DFT results

Ti3MoAl4 (C2) / r²SCAN+SOC (remark: doubtful: it includes the strain energy of another functional's geometry) / E_f: -0.3 eV/atom
wurtzite CdSe (P63mc), pressurized to 4 GPa / HSE06@PBE / computed band gap: 1.6 eV; vs measured: CdSe (P63mc) at ambient pressure: band gap 1.74 eV (300 K)
SrGaTlS4 (P4/nbm) / PBEsol / second-order elastic constant C13: 16.34 GPa / second-order elastic constant C33: 109.0 GPa / second-order elastic constant C44: 15.81 GPa / ν_VRH: 0.264 / vL (polycrystal): 3.581 km/s / S-wave velocity of the polycrystalline material: 2.029 km/s
Ba3Ti2S7 (I4/mmm), pressurized to 2 GPa / PBEsol (remark: without LO-TO splitting) / top zone-centre optical mode: 352 cm⁻¹